At the r2SCAN+SOC level, holes in TbKGeS$_4$ in P2$_1$, No. 4 shows a thermopower S with 1e+18 carriers/cm³ at 900 K of 715 μV K⁻¹, a thermopower S with 1e+19 carriers/cm³ at 900 K of 517 μV K⁻¹, a thermopower S with 1e+20 carriers/cm³ at 900 K of 320 μV K⁻¹ and a thermopower S with 1e+21 carriers/cm³ at 900 K of 142 μV K⁻¹.
According to r2SCAN+SOC, conduction electrons in Zn$_5$Te$_4$Se in P3m1, No. 156 (remark: The undoped crystal's own electrons and holes change the coefficient by 10 μV/K or more up to 10¹⁸ per cm³ at 900 K, and the second set's often at heavier doping and lower temperature too. Those values hang on the gap, and on giving electrons and holes the same relaxation time. r2SCAN usually makes a gap too narrow. HSE06 gives these bands a gap of 1.22 eV) has a thermopower S with 1e+18 carriers/cm³ at 900 K of -395 μV K⁻¹, a thermopower S with 1e+19 carriers/cm³ at 900 K of -212 μV K⁻¹ and a thermopower S with 1e+20 carriers/cm³ at 900 K of -64 μV K⁻¹.
At the r2SCAN+SOC level, holes in Bi14Mo5O36 in C2 (remark: The holes are so heavy that they may hop rather than move in bands, which the calculation assumes) shows a thermopower S with 1e+18 carriers/cm³ at 900 K of 832 μV K⁻¹, a thermopower S with 1e+19 carriers/cm³ at 900 K of 634 μV K⁻¹, a thermopower S with 1e+20 carriers/cm³ at 900 K of 436 μV K⁻¹ and a thermopower S with 1e+21 carriers/cm³ at 900 K of 238 μV K⁻¹.
According to r2SCAN+SOC, conduction electrons in PrAsS in Pnma, No. 62 (remark: The undoped crystal's own electrons and holes change the coefficient by 10 μV/K or more up to 10¹⁸ per cm³ at 300 K, up to 10¹⁹ at 600 K and up to 10²⁰ at 900 K, and the second set's often at heavier doping and lower temperature too. Those values hang on the gap, and on giving electrons and holes the same relaxation time. r2SCAN usually makes a gap too narrow. In the DFT code and without spin-orbit coupling, HSE06 gives these bands a gap of 0.05 eV) has a thermopower S with 1e+18 carriers/cm³ at 900 K of -69 μV K⁻¹, a thermopower S with 1e+19 carriers/cm³ at 900 K of -97 μV K⁻¹, a thermopower S with 1e+20 carriers/cm³ at 900 K of -146 μV K⁻¹ and a thermopower S with 1e+21 carriers/cm³ at 900 K of -56 μV K⁻¹.
At the r2SCAN+SOC level, holes in Na3AlAs2 in Ibam shows a thermopower S with 1e+18 carriers/cm³ at 900 K of 774 μV K⁻¹, a thermopower S with 1e+19 carriers/cm³ at 900 K of 577 μV K⁻¹, a thermopower S with 1e+20 carriers/cm³ at 900 K of 378 μV K⁻¹ and a thermopower S with 1e+21 carriers/cm³ at 900 K of 180 μV K⁻¹.
At the r2SCAN+SOC level, conduction electrons in Pt$_2$KSe$_3$ in R$\bar{3}$m, No. 166 (remark: The undoped crystal's own electrons and holes change the coefficient by 10 μV/K or more up to 10¹⁸ per cm³ at 900 K, and the second set's often at heavier doping and lower temperature too. Those values hang on the gap, and on giving electrons and holes the same relaxation time. r2SCAN usually makes a gap too narrow. HSE06 gives these bands a gap of 1.44 eV) shows a thermopower S with 1e+18 carriers/cm³ at 900 K of -501 μV K⁻¹, a thermopower S with 1e+19 carriers/cm³ at 900 K of -425 μV K⁻¹, a thermopower S with 1e+20 carriers/cm³ at 900 K of -236 μV K⁻¹ and a thermopower S with 1e+21 carriers/cm³ at 900 K of -89 μV K⁻¹.
At the HSE06+SOC level, conduction electrons in CsGeTaS$_5$ in P$\bar{1}$, No. 2 shows a thermopower S with 1e+18 carriers/cm³ at 900 K of -640 μV K⁻¹, a thermopower S with 1e+19 carriers/cm³ at 900 K of -442 μV K⁻¹, a thermopower S with 1e+20 carriers/cm³ at 900 K of -245 μV K⁻¹ and a thermopower S with 1e+21 carriers/cm³ at 900 K of -56 μV K⁻¹.
At the HSE06+SOC level, conduction electrons in ZnMgSe$_2$ in R3m, No. 160 shows a thermopower S with 1e+18 carriers/cm³ at 900 K of -408 μV K⁻¹, a thermopower S with 1e+19 carriers/cm³ at 900 K of -218 μV K⁻¹ and a thermopower S with 1e+20 carriers/cm³ at 900 K of -76 μV K⁻¹.
According to r2SCAN+SOC, conduction electrons in L11 silver antimony telluride (remark: The undoped crystal's own electrons and holes change the coefficient by 10 μV/K or more up to 10²⁰ per cm³ at 300 K, up to 10²¹ at 600 K and up to 10²¹ at 900 K, and the second set's often at heavier doping and lower temperature too. Those values, of which some even have their sign reversed, hang on the overlap, and on giving electrons and holes the same relaxation time. r2SCAN can close a real gap. HSE06 gives these bands no gap) has a thermopower S with 1e+18 carriers/cm³ at 900 K of 16 μV K⁻¹, a thermopower S with 1e+19 carriers/cm³ at 900 K of 16 μV K⁻¹, a thermopower S with 1e+20 carriers/cm³ at 900 K of 12 μV K⁻¹ and a thermopower S with 1e+21 carriers/cm³ at 900 K of -38 μV K⁻¹.
According to HSE06+SOC, holes in In$_6$Ba$_4$O$_{13}$ in Iba2, No. 45 has a thermopower S with 1e+18 carriers/cm³ at 900 K of 591 μV K⁻¹, a thermopower S with 1e+19 carriers/cm³ at 900 K of 393 μV K⁻¹, a thermopower S with 1e+20 carriers/cm³ at 900 K of 196 μV K⁻¹ and a thermopower S with 1e+21 carriers/cm³ at 900 K of 35 μV K⁻¹.
According to r2SCAN+SOC, conduction electrons in PdSe$_2$O$_5$ in C2/c, No. 15 (remark: The undoped crystal's own electrons and holes change the coefficient by 10 μV/K or more up to 10¹⁸ per cm³ at 900 K, and the second set's often at heavier doping and lower temperature too. Those values hang on the gap, and on giving electrons and holes the same relaxation time. r2SCAN usually makes a gap too narrow. HSE06 gives these bands a gap of 2.84 eV) has a thermopower S with 1e+18 carriers/cm³ at 900 K of -561 μV K⁻¹, a thermopower S with 1e+19 carriers/cm³ at 900 K of -546 μV K⁻¹, a thermopower S with 1e+20 carriers/cm³ at 900 K of -350 μV K⁻¹ and a thermopower S with 1e+21 carriers/cm³ at 900 K of -150 μV K⁻¹.
At the r2SCAN+SOC level, conduction electrons in ZrBa$_2$Se$_2$S$_2$ in I4/mmm, No. 139 (remark: The undoped crystal's own electrons and holes change the coefficient by 10 μV/K or more up to 10¹⁸ per cm³ at 600 K and up to 10¹⁹ at 900 K, and the second set's often at heavier doping and lower temperature too. Those values hang on the gap, and on giving electrons and holes the same relaxation time. r2SCAN usually makes a gap too narrow. HSE06 gives these bands a gap of 1.03 eV) shows a thermopower S with 1e+18 carriers/cm³ at 900 K of -300 μV K⁻¹, a thermopower S with 1e+19 carriers/cm³ at 900 K of -329 μV K⁻¹ and a thermopower S with 1e+20 carriers/cm³ at 900 K of -152 μV K⁻¹.
At the r2SCAN+SOC level, electrons in SrGeO3 in Pm-3m (remark: The undoped crystal's own electrons and holes change the coefficient by 10 μV/K or more up to 10¹⁸ per cm³ at 900 K, and the second set's often at heavier doping and lower temperature too. Those values hang on the gap, and on giving electrons and holes the same relaxation time. r2SCAN usually makes a gap too narrow. HSE06 gives these bands a gap of 2.01 eV) shows a thermopower S with 1e+18 carriers/cm³ at 900 K of -406 μV K⁻¹, a thermopower S with 1e+19 carriers/cm³ at 900 K of -231 μV K⁻¹ and a thermopower S with 1e+20 carriers/cm³ at 900 K of -83 μV K⁻¹.
According to r2SCAN+SOC, holes in SrYO(BO3) in Pnma has a thermopower S with 1e+18 carriers/cm³ at 900 K of 816 μV K⁻¹, a thermopower S with 1e+19 carriers/cm³ at 900 K of 618 μV K⁻¹, a thermopower S with 1e+20 carriers/cm³ at 900 K of 420 μV K⁻¹ and a thermopower S with 1e+21 carriers/cm³ at 900 K of 222 μV K⁻¹.
At the r2SCAN+SOC level, holes in defect chalcopyrite HgGa2S4 in I-4 shows a thermopower S with 1e+18 carriers/cm³ at 900 K of 816 μV K⁻¹, a thermopower S with 1e+19 carriers/cm³ at 900 K of 617 μV K⁻¹, a thermopower S with 1e+20 carriers/cm³ at 900 K of 419 μV K⁻¹ and a thermopower S with 1e+21 carriers/cm³ at 900 K of 223 μV K⁻¹.
At the HSE06+SOC level, holes in BiCa$_3$P in Pnma, No. 62 shows a thermopower S with 1e+18 carriers/cm³ at 900 K of 600 μV K⁻¹, a thermopower S with 1e+19 carriers/cm³ at 900 K of 408 μV K⁻¹, a thermopower S with 1e+20 carriers/cm³ at 900 K of 226 μV K⁻¹ and a thermopower S with 1e+21 carriers/cm³ at 900 K of 76 μV K⁻¹.
At the r2SCAN+SOC level, electrons in Ba8Bi4OF2 in I4/mmm (remark: The undoped crystal's own electrons and holes change the coefficient by 10 μV/K or more up to 10¹⁹ per cm³ at 300 K, up to 10²⁰ at 600 K and up to 10²⁰ at 900 K, and the second set's often at heavier doping and lower temperature too. Those values, of which some even have their sign reversed, hang on the gap, and on giving electrons and holes the same relaxation time. r2SCAN usually makes a gap too narrow. HSE06 gives these bands a gap of 0.38 eV) shows a thermopower S with 1e+18 carriers/cm³ at 900 K of 41 μV K⁻¹, a thermopower S with 1e+19 carriers/cm³ at 900 K of 23 μV K⁻¹ and a thermopower S with 1e+20 carriers/cm³ at 900 K of -93 μV K⁻¹.
At the HSE06+SOC level, holes in GeSi$_2$As$_3$ in C2/m, No. 12 shows a thermopower S with 1e+18 carriers/cm³ at 900 K of 614 μV K⁻¹, a thermopower S with 1e+19 carriers/cm³ at 900 K of 422 μV K⁻¹, a thermopower S with 1e+20 carriers/cm³ at 900 K of 224 μV K⁻¹ and a thermopower S with 1e+21 carriers/cm³ at 900 K of 53 μV K⁻¹.
According to r2SCAN+SOC, holes in YOF (yttrium oxyfluoride) in Fddd, No. 70 has a thermopower S with 1e+18 carriers/cm³ at 900 K of 842 μV K⁻¹, a thermopower S with 1e+19 carriers/cm³ at 900 K of 644 μV K⁻¹, a thermopower S with 1e+20 carriers/cm³ at 900 K of 445 μV K⁻¹ and a thermopower S with 1e+21 carriers/cm³ at 900 K of 249 μV K⁻¹.
At the r2SCAN+SOC level, electrons in 2-MnP4 in P-1 (remark: The undoped crystal's own electrons and holes change the coefficient by 10 μV/K or more up to 10¹⁸ per cm³ at 600 K and up to 10¹⁹ at 900 K, and the second set's often at heavier doping and lower temperature too. Those values hang on the gap, and on giving electrons and holes the same relaxation time. r2SCAN usually makes a gap too narrow. HSE06 gives these bands a gap of 1.52 eV) shows a thermopower S with 1e+18 carriers/cm³ at 900 K of -70 μV K⁻¹, a thermopower S with 1e+19 carriers/cm³ at 900 K of -278 μV K⁻¹, a thermopower S with 1e+20 carriers/cm³ at 900 K of -373 μV K⁻¹ and a thermopower S with 1e+21 carriers/cm³ at 900 K of -193 μV K⁻¹.
At the HSE06+SOC level, holes in ZnIr2S4 in Fd-3m shows a thermopower S with 1e+18 carriers/cm³ at 900 K of 827 μV K⁻¹, a thermopower S with 1e+19 carriers/cm³ at 900 K of 628 μV K⁻¹, a thermopower S with 1e+20 carriers/cm³ at 900 K of 430 μV K⁻¹ and a thermopower S with 1e+21 carriers/cm³ at 900 K of 229 μV K⁻¹.
According to r2SCAN+SOC, conduction electrons in GaZnCuSe$_3$ in Cm, No. 8 (remark: The undoped crystal's own electrons and holes change the coefficient by 10 μV/K or more up to 10¹⁸ per cm³ at 600 K and up to 10¹⁸ at 900 K, and the second set's often at heavier doping and lower temperature too. Those values hang on the gap, and on giving electrons and holes the same relaxation time. r2SCAN usually makes a gap too narrow. HSE06 gives these bands a gap of 1.17 eV) has a thermopower S with 1e+18 carriers/cm³ at 900 K of -183 μV K⁻¹, a thermopower S with 1e+19 carriers/cm³ at 900 K of -176 μV K⁻¹ and a thermopower S with 1e+20 carriers/cm³ at 900 K of -105 μV K⁻¹.
According to r2SCAN+SOC, electrons in Mg2V2O7 in C2/c has a thermopower S with 1e+18 carriers/cm³ at 900 K of -815 μV K⁻¹, a thermopower S with 1e+19 carriers/cm³ at 900 K of -617 μV K⁻¹, a thermopower S with 1e+20 carriers/cm³ at 900 K of -418 μV K⁻¹ and a thermopower S with 1e+21 carriers/cm³ at 900 K of -219 μV K⁻¹.
At the r2SCAN+SOC level, holes in TiAg$_2$TeO$_6$ in R3, No. 146 (remark: The undoped crystal's own electrons and holes change the coefficient by 10 μV/K or more up to 10¹⁸ per cm³ at 900 K, and the second set's often at heavier doping and lower temperature too. Those values hang on the gap, and on giving electrons and holes the same relaxation time. r2SCAN usually makes a gap too narrow. HSE06 gives these bands a gap of 2.41 eV) shows a thermopower S with 1e+18 carriers/cm³ at 900 K of 554 μV K⁻¹, a thermopower S with 1e+19 carriers/cm³ at 900 K of 652 μV K⁻¹, a thermopower S with 1e+20 carriers/cm³ at 900 K of 457 μV K⁻¹ and a thermopower S with 1e+21 carriers/cm³ at 900 K of 258 μV K⁻¹.
At the HSE06+SOC level, holes in MgBa$_2$Ge$_2$O$_7$ in P$\bar{4}$2$_1$m, No. 113 (remark: The holes are so heavy that they may hop rather than move in bands, which the calculation assumes) shows a thermopower S with 1e+18 carriers/cm³ at 900 K of 879 μV K⁻¹, a thermopower S with 1e+19 carriers/cm³ at 900 K of 681 μV K⁻¹, a thermopower S with 1e+20 carriers/cm³ at 900 K of 483 μV K⁻¹ and a thermopower S with 1e+21 carriers/cm³ at 900 K of 285 μV K⁻¹.
At the r2SCAN+SOC level, holes in Ge$_7$Si$_{25}$ in P1, No. 1 (remark: The undoped crystal's own electrons and holes change the coefficient by 10 μV/K or more up to 10¹⁹ per cm³ at 900 K, and the second set's often at heavier doping and lower temperature too. Those values hang on the gap, and on giving electrons and holes the same relaxation time. r2SCAN usually makes a gap too narrow. HSE06 gives these bands a gap of 1.04 eV) shows a thermopower S with 1e+18 carriers/cm³ at 900 K of 172 μV K⁻¹, a thermopower S with 1e+19 carriers/cm³ at 900 K of 420 μV K⁻¹, a thermopower S with 1e+20 carriers/cm³ at 900 K of 250 μV K⁻¹ and a thermopower S with 1e+21 carriers/cm³ at 900 K of 84 μV K⁻¹.
At the HSE06+SOC level, conduction electrons in KH$_3$PO$_3$F in P2$_1$/c, No. 14 shows a thermopower S with 1e+18 carriers/cm³ at 900 K of -747 μV K⁻¹, a thermopower S with 1e+19 carriers/cm³ at 900 K of -549 μV K⁻¹, a thermopower S with 1e+20 carriers/cm³ at 900 K of -351 μV K⁻¹ and a thermopower S with 1e+21 carriers/cm³ at 900 K of -152 μV K⁻¹.
At the r2SCAN+SOC level, holes in NbSiSb in P4/nmm, No. 129 (remark: The undoped crystal's own electrons and holes change the coefficient by 10 μV/K or more up to 10²¹ per cm³ at 300 K, up to 10²¹ at 600 K and up to 10²¹ at 900 K, and the second set's often at heavier doping and lower temperature too. Those values, of which some even have their sign reversed, hang on the overlap, and on giving electrons and holes the same relaxation time. HSE06 gives these bands no gap) shows a thermopower S with 1e+18 carriers/cm³ at 900 K of -8 μV K⁻¹, a thermopower S with 1e+19 carriers/cm³ at 900 K of -8 μV K⁻¹, a thermopower S with 1e+20 carriers/cm³ at 900 K of -7 μV K⁻¹ and a thermopower S with 1e+21 carriers/cm³ at 900 K of 4 μV K⁻¹.
At the r2SCAN+SOC level, holes in Mg$_3$CaSi$_4$O$_{12}$ in C2, No. 5 shows a thermopower S with 1e+18 carriers/cm³ at 900 K of 844 μV K⁻¹, a thermopower S with 1e+19 carriers/cm³ at 900 K of 646 μV K⁻¹, a thermopower S with 1e+20 carriers/cm³ at 900 K of 447 μV K⁻¹ and a thermopower S with 1e+21 carriers/cm³ at 900 K of 249 μV K⁻¹.
At the HSE06 hybrid DFT level, electrons in HoAl3(BO3)4 in R32 shows a thermopower S with 1e+18 carriers/cm³ at 900 K of -772 μV K⁻¹, a thermopower S with 1e+19 carriers/cm³ at 900 K of -573 μV K⁻¹, a thermopower S with 1e+20 carriers/cm³ at 900 K of -375 μV K⁻¹ and a thermopower S with 1e+21 carriers/cm³ at 900 K of -174 μV K⁻¹.
At the r2SCAN+SOC level, holes in orthorhombic LaYO3 in Pnma shows a thermopower S with 1e+18 carriers/cm³ at 900 K of 847 μV K⁻¹, a thermopower S with 1e+19 carriers/cm³ at 900 K of 649 μV K⁻¹, a thermopower S with 1e+20 carriers/cm³ at 900 K of 451 μV K⁻¹ and a thermopower S with 1e+21 carriers/cm³ at 900 K of 253 μV K⁻¹.
At the HSE06+SOC level, holes in pyrite-type SiN$_2$ shows a thermopower S with 1e+18 carriers/cm³ at 900 K of 772 μV K⁻¹, a thermopower S with 1e+19 carriers/cm³ at 900 K of 574 μV K⁻¹, a thermopower S with 1e+20 carriers/cm³ at 900 K of 376 μV K⁻¹ and a thermopower S with 1e+21 carriers/cm³ at 900 K of 182 μV K⁻¹.